Calculated properties

When the reaction O-H* + Ru(EtCp)2 → O-Ru(EtCp)* + EtCpH (Ru(EtCp)2 = bis(ethylcyclopentadienyl)ruthenium) at a full inhibitor layer of hexamethyldisilazane (bound by SiMe3(NHSiMe3) + H* → SiC3H9* + SiC3H11N; 2.8 per nm²), less one molecule per cell, on a-SiO2 with a surface OH coverage of 4.1 per nm² (cell footprint 1.45 nm², gas pressure set to 10 Pa) is calculated with transition-state theory on r2SCAN+rVV10 (remark: not checked against measurements; one patch of a glass that a learned potential made; the slab has a lower form; with estimated vibrations), the log10 of the net turnover frequency in s⁻¹ at 150 °C, neglecting competing reactions is -22.8, the log10 of the net turnover frequency in s⁻¹ at 250 °C, neglecting competing reactions is -18.9 and the log10 of the net turnover frequency in s⁻¹ at 350 °C, neglecting competing reactions is -16.3.
We ran transition-state theory on HSE06-D3(BJ)//r2SCAN+rVV10 on the reaction [C3H4F3S]* + MoCl5 → Cl* + [C3H4F3S]MoCl4 at a full inhibitor layer of CF3C2H4SH (bound by CF3C2H4SH + OH* → C3H4SF3* + H2O; 2.7 per nm²), less one molecule per cell, on a-Al2O3 with a surface OH coverage of 7.2 per nm² (cell footprint 1.11 nm², gas pressure set to 10 Pa) (remark: not checked against measurements; from a constrained structure, not a true saddle; one patch of a glass that a learned potential made; the products lie above the transition state; the slab has a lower form; with estimated vibrations) and found that its log10 of the net turnover frequency in s⁻¹ at 250 °C, neglecting competing reactions is 4.1, its log10 of the net turnover frequency in s⁻¹ at 400 °C, neglecting competing reactions is 4.1 and its log10 of the net turnover frequency in s⁻¹ at 550 °C, neglecting competing reactions is 4.0.
When the reaction N-H* + Hf(NEtMe)4 → N-Hf(NEtMe)3* + HNEtMe (Hf(NEtMe)4 = tetrakis(ethylmethylamido)hafnium) at a full inhibitor layer of acetylacetone (enol) (bound by Hacac + NH2* → C5H7O2* + NH3; 3.4 per nm²) on amorphous Si3N4 with 4.3 NH2 and 4.3 NH per nm² (1.16 nm² cell, gas at 10 Pa) is calculated with transition-state theory on r2SCAN+rVV10 (remark: not checked against measurements; from a constrained structure, not a true saddle; its edge-sharing tetrahedra may be unusually reactive; one patch of a glass that a learned potential made; the final products' energy is unknown; the slab has a lower form; with estimated vibrations), the log10 of the net turnover frequency in s⁻¹ at 150 °C, neglecting competing reactions is -85.3, the log10 of the net turnover frequency in s⁻¹ at 250 °C, neglecting competing reactions is -70.0 and the log10 of the net turnover frequency in s⁻¹ at 350 °C, neglecting competing reactions is -59.6.
When the reaction [C4H10N]* + HfCl4 → Cl* + [C4H10N]HfCl3 at a full inhibitor layer of butylamine (bound by BuNH2 → C4H10N* + ½ H2; 6.1 per nm²) on bare (111) face of copper (cell footprint 1.48 nm², gas pressure set to 10 Pa) is calculated with transition-state theory on r2SCAN+rVV10 (remark: not checked against measurements; from a constrained structure, not a true saddle; the final products' energy is unknown; with estimated vibrations), the log10 of the net turnover frequency in s⁻¹ at 150 °C, neglecting competing reactions is -25.0, the log10 of the net turnover frequency in s⁻¹ at 250 °C, neglecting competing reactions is -20.2 and the log10 of the net turnover frequency in s⁻¹ at 350 °C, neglecting competing reactions is -16.9.
When the reaction OH* + aniline → NHPh* + H2O on a-HfO2 with a surface OH coverage of 6.7 per nm² (cell footprint 1.19 nm², gas pressure set to 10 Pa) is calculated with transition-state theory on r2SCAN+rVV10 (remark: this method missed its lab check on sticking probabilities; one patch of a glass that a learned potential made), the log10 of the net turnover frequency in s⁻¹ at 150 °C, neglecting competing reactions is -1.6, the log10 of the net turnover frequency in s⁻¹ at 250 °C, neglecting competing reactions is 0.4, the log10 of the net turnover frequency in s⁻¹ at 350 °C, neglecting competing reactions is 0.7 and the log10 of the net turnover frequency in s⁻¹ at 450 °C, neglecting competing reactions is 0.9.
When the reaction Ru(tmm)(CO)3 → Ru(tmm)(CO)2* + CO* (Ru(tmm)(CO)3 = tricarbonyl(trimethylenemethane)ruthenium) at a full inhibitor layer of benzenethiol (bound by PhSH → C6H5S* + ½ H2; 2.8 per nm²) on clean TiN(100) (cell footprint 1.78 nm², gas pressure set to 10 Pa) is calculated with transition-state theory on rev-vdW-DF2//r2SCAN+rVV10 (remark: not checked against measurements; a higher saddle may lie on the way; from a constrained structure, not a true saddle; its electronic state is in doubt; other bonds change too; the product can fall back, so it assumes a further step that takes 1 s; with estimated vibrations), the log10 of the net turnover frequency in s⁻¹ at 150 °C, neglecting competing reactions is -17.1, the log10 of the net turnover frequency in s⁻¹ at 250 °C, neglecting competing reactions is -16.4 and the log10 of the net turnover frequency in s⁻¹ at 350 °C, neglecting competing reactions is -16.0.
We ran transition-state theory on rev-vdW-DF2//r2SCAN+rVV10 on the reaction [C5H14NSi]* + AlCl3 → Cl* + [C5H14NSi]AlCl2* at a full inhibitor layer of (dimethylamino)trimethylsilane (bound by SiMe3(NMe2) → SiC5H14N* + ½ H2; 2.0 per nm²) on bare W(110) (1.48 nm² cell, gas at 10 Pa) (remark: not checked against measurements; a higher saddle may lie on the way; from a constrained structure, not a true saddle; other bonds change too; with estimated vibrations) and found that its log10 of the net turnover frequency in s⁻¹ at 150 °C, neglecting competing reactions is -7.4, its log10 of the net turnover frequency in s⁻¹ at 250 °C, neglecting competing reactions is -4.7 and its log10 of the net turnover frequency in s⁻¹ at 350 °C, neglecting competing reactions is -3.8.
We ran transition-state theory on rev-vdW-DF2//r2SCAN+rVV10 on the reaction [C6H5N]H* + Ru(EtCp)(NC4H4) → [C6H5N]Ru(NC4H4)* + EtCpH (Ru(EtCp)(NC4H4) = (ethylcyclopentadienyl)(pyrrolyl)ruthenium) at a full inhibitor layer of aniline (bound by aniline → C6H6N* + ½ H2; 1.9 per nm²) on bare Ru(0001) (1.57 nm² cell, gas at 10 Pa) (remark: not checked against measurements; a higher saddle may lie on the way; other bonds change too; with estimated vibrations) and found that its log10 of the net turnover frequency in s⁻¹ at 150 °C, neglecting competing reactions is -7.8, its log10 of the net turnover frequency in s⁻¹ at 250 °C, neglecting competing reactions is -3.8 and its log10 of the net turnover frequency in s⁻¹ at 350 °C, neglecting competing reactions is -2.1.